DFT results

1. CsCu2Sc3Se6 [#12]: r2SCAN shifted to the HSE06 gap long-wavelength refractive index 2.72, high-frequency dielectric constant 7.40, n(589 nm) 3.30, Δn(λ → ∞) 0.106, Δn at 589 nm 0.279, optical absorption edge at 1 μm⁻¹ (direct transitions only) 1.94 eV
2. Cl2H6N2Ni [#12]: r2SCAN+U+rVV10 shifted to the HSE06 gap long-wavelength refractive index 1.73, high-frequency dielectric constant 2.99, n(589 nm) 1.75, Δn(λ → ∞) 0.083, Δn at 589 nm 0.091, Vd 41
3. CeLiO2 [#14]: r2SCAN+U shifted to the HSE06 gap long-wavelength refractive index 1.99, high-frequency dielectric constant 3.97, n(589 nm) 2.05, Δn(λ → ∞) 0.018, Δn at 589 nm 0.042, Vd 16
4. HoNa2S4Sb [#10]: r2SCAN shifted to the HSE06 gap long-wavelength refractive index 2.64, high-frequency dielectric constant 6.98, n(589 nm) 2.93, Δn(λ → ∞) 0.264, Δn at 589 nm 0.412, optical absorption edge at 1 μm⁻¹ (direct transitions only) 2.37 eV
5. C15H15NO3 [P21]: r2SCAN+rVV10 shifted to the HSE06 gap long-wavelength refractive index 1.67, high-frequency dielectric constant 2.80, n(589 nm) 1.70, Δn(λ → ∞) 0.113, Δn at 589 nm 0.127, Vd 38
6. Gd3O7Re [#63]: r2SCAN shifted to the HSE06 gap long-wavelength refractive index 2.26, high-frequency dielectric constant 5.13, n(589 nm) 2.15, Δn(λ → ∞) 0.083, Δn at 589 nm 0.691, optical absorption edge at 1 μm⁻¹ (direct transitions only) 1.74 eV
7. FeN3NaU [#11]: r2SCAN shifted to the HSE06 gap long-wavelength refractive index 2.51, high-frequency dielectric constant 6.29, n(589 nm) 2.80, Δn(λ → ∞) 0.802, Δn at 589 nm 1.125, optical absorption edge at 1 μm⁻¹ (direct transitions only) 2.36 eV
8. PdSe3TlU [#63]: r2SCAN+rVV10 shifted to the HSE06 gap long-wavelength refractive index 4.05, high-frequency dielectric constant 16.4, n(589 nm) 3.26, Δn(λ → ∞) 0.641, Δn at 589 nm 0.218, optical absorption edge at 1 μm⁻¹ (direct transitions only) 0.73 eV
9. CH4N5Cl [#9]: r2SCAN+rVV10 shifted to the HSE06 gap long-wavelength refractive index 1.72, high-frequency dielectric constant 2.95, n(589 nm) 1.75, Δn(λ → ∞) 0.473, Δn at 589 nm 0.512, Vd 30
10. F12Na6P [#2]: r2SCAN shifted to the HSE06 gap long-wavelength refractive index 1.48, high-frequency dielectric constant 2.19, n(589 nm) 1.85, Δn(λ → ∞) 0.470, Δn at 589 nm 1.273, optical absorption edge at 1 μm⁻¹ (direct transitions only) 2.22 eV
11. C12H10CoN6O6 [#14]: r2SCAN+rVV10 shifted to the HSE06 gap long-wavelength refractive index 1.70, high-frequency dielectric constant 2.89, n(589 nm) 1.73, Δn(λ → ∞) 0.226, Δn at 589 nm 0.250, Vd 35
12. Al4La12Mn3Se28 [#1]: r2SCAN+rVV10 shifted to the HSE06 gap long-wavelength refractive index 2.90, high-frequency dielectric constant 8.38, n(589 nm) 2.90, Δn(λ → ∞) 0.119, Δn at 589 nm 0.091, optical absorption edge at 1 μm⁻¹ (direct transitions only) 0.73 eV
13. C14H12FeN2O6 [C2/c]: r2SCAN+rVV10 shifted to the HSE06 gap long-wavelength refractive index 1.79, high-frequency dielectric constant 3.19, n(589 nm) 1.91, Δn(λ → ∞) 0.225, Δn at 589 nm 0.452, optical absorption edge at 1 μm⁻¹ (direct transitions only) 2.55 eV
14. MnGeTeO6 [P312]: r2SCAN+U shifted to the HSE06 gap long-wavelength refractive index 1.91, high-frequency dielectric constant 3.64, n(589 nm) 1.94, Δn(λ → ∞) 0.067, Δn at 589 nm 0.069, Vd 36
15. Ag6Si2O7 [P21]: r2SCAN shifted to the HSE06 gap long-wavelength refractive index 2.13, high-frequency dielectric constant 4.53, n(589 nm) 2.27, Δn(λ → ∞) 0.029, Δn at 589 nm 0.069, optical absorption edge at 1 μm⁻¹ (direct transitions only) 2.33 eV
16. IrLiO6Ra3 [#15]: r2SCAN shifted to the HSE06 gap long-wavelength refractive index 2.24, high-frequency dielectric constant 5.00, n(589 nm) 2.53, Δn(λ → ∞) 0.146, Δn at 589 nm 0.929, optical absorption edge at 1 μm⁻¹ (direct transitions only) 1.66 eV
17. C10H18CuN4O14P4 [#2]: r2SCAN+rVV10 shifted to the HSE06 gap long-wavelength refractive index 1.64, high-frequency dielectric constant 2.69, n(589 nm) 1.66, Δn(λ → ∞) 0.123, Δn at 589 nm 0.129, Vd 51
18. CuS4SnTl2 [#82]: r2SCAN+rVV10 shifted to the HSE06 gap long-wavelength refractive index 3.14, high-frequency dielectric constant 9.85, n(589 nm) 2.90, Δn(λ → ∞) 0.709, Δn at 589 nm 0.468, optical absorption edge at 1 μm⁻¹ (direct transitions only) 1.24 eV
19. H2IN3Sr6 [#164]: r2SCAN shifted to the HSE06 gap long-wavelength refractive index 2.20, high-frequency dielectric constant 4.86, n(589 nm) 2.37, Δn(λ → ∞) 0.061, Δn at 589 nm 0.094, Vd 8.3
20. BaMnO8P2 [#12]: r2SCAN+U shifted to the HSE06 gap long-wavelength refractive index 1.88, high-frequency dielectric constant 3.54, n(589 nm) 1.95, Δn(λ → ∞) 0.044, Δn at 589 nm 0.060, Vd 16
21. K2TlInBr4 [P2/m]: r2SCAN+rVV10 shifted to the HSE06 gap long-wavelength refractive index 1.92, high-frequency dielectric constant 3.67, n(589 nm) 1.99, Δn(λ → ∞) 0.012, Δn at 589 nm 0.015, Vd 17
22. Cu2Ho2O2SSe [#99]: r2SCAN shifted to the HSE06 gap long-wavelength refractive index 2.54, high-frequency dielectric constant 6.45, n(589 nm) 2.70, Δn(λ → ∞) 0.096, Δn at 589 nm 0.144, optical absorption edge at 1 μm⁻¹ (direct transitions only) 2.54 eV
23. O6OsSr2 [#14]: r2SCAN shifted to the HSE06 gap long-wavelength refractive index 2.31, high-frequency dielectric constant 5.35, n(589 nm) 2.57, Δn(λ → ∞) 0.035, Δn at 589 nm 0.045, optical absorption edge at 1 μm⁻¹ (direct transitions only) 2.66 eV
24. H10N6P2S [#14]: r2SCAN+rVV10 shifted to the HSE06 gap long-wavelength refractive index 1.75, high-frequency dielectric constant 3.06, n(589 nm) 1.77, Δn(λ → ∞) 0.038, Δn at 589 nm 0.041, Vd 44
25. C20H14CuN10O14S4 [#2]: r2SCAN+rVV10 shifted to the HSE06 gap long-wavelength refractive index 1.89, high-frequency dielectric constant 3.59, n(589 nm) 1.99, Δn(λ → ∞) 0.278, Δn at 589 nm 0.349, optical absorption edge at 1 μm⁻¹ (direct transitions only) 2.88 eV
26. Fr2AgBiF6 [Fm-3m]: r2SCAN shifted to the HSE06 gap with spin–orbit coupling long-wavelength refractive index 1.71, high-frequency dielectric constant 2.93, n(589 nm) 1.75, Vd 28, optical absorption edge at 1 μm⁻¹ (direct transitions only) 4.53 eV, calculated onset–gap separation (E_onset − E_gap) 0.57 eV
27. GeO4V [#109]: r2SCAN+U shifted to the HSE06 gap long-wavelength refractive index 2.32, high-frequency dielectric constant 5.37, n(589 nm) 2.43, Δn(λ → ∞) 0.059, Δn at 589 nm 0.056, Vd 14
28. Ba4OSb2 [#107]: r2SCAN+rVV10 shifted to the HSE06 gap long-wavelength refractive index 2.82, high-frequency dielectric constant 7.98, n(589 nm) 3.41, Δn(λ → ∞) 0.043, Δn at 589 nm 0.571, optical absorption edge at 1 μm⁻¹ (direct transitions only) 1.19 eV
29. YInV2O8 [I-4m2]: r2SCAN shifted to the HSE06 gap long-wavelength refractive index 2.08, high-frequency dielectric constant 4.34, n(589 nm) 2.14, Δn(λ → ∞) 0.159, Δn at 589 nm 0.173, Vd 25
30. HgKO2Rb [#107]: r2SCAN shifted to the HSE06 gap long-wavelength refractive index 1.79, high-frequency dielectric constant 3.20, n(589 nm) 1.84, Δn(λ → ∞) 0.339, Δn at 589 nm 0.389, Vd 22
31. CaNi2O4 [P2/c]: r2SCAN+U shifted to the HSE06 gap long-wavelength refractive index 2.31, high-frequency dielectric constant 5.31, n(589 nm) 2.51, Δn(λ → ∞) 0.264, Δn at 589 nm 0.350, optical absorption edge at 1 μm⁻¹ (direct transitions only) 2.46 eV
32. Cu2DyO4Tb [#164]: r2SCAN shifted to the HSE06 gap long-wavelength refractive index 2.06, high-frequency dielectric constant 4.26, n(589 nm) 2.15, Δn(λ → ∞) 0.146, Δn at 589 nm 0.187, Vd 16